Calculated properties

AgAlO2 in Pna21 by r²SCAN+D4 → mean electronic dielectric constant ε_∞ 3.855, directionally averaged long-wavelength refractive index 1.963
InAl2P2N in I-4m2 by PBEsol → calculated lowest direct band-gap energy E_dir 0.303 eV
Ba2PbSnO6 in C2/m by PBEsol (remark: without LO-TO splitting) → maximum zone-center phonon frequency (no LO-TO splitting) 661 cm⁻¹
Cd2Hg2ZnTe5 in R3m by PET-OMat-S (machine-learned potential) → elastic tensor component C44 13.13 GPa, ν_H 0.311, v_L (polycrystal) 2.937 km s⁻¹, transverse elastic wave velocity in the polycrystal 1.537 km s⁻¹, elastic Debye temperature θ_D 156.2 K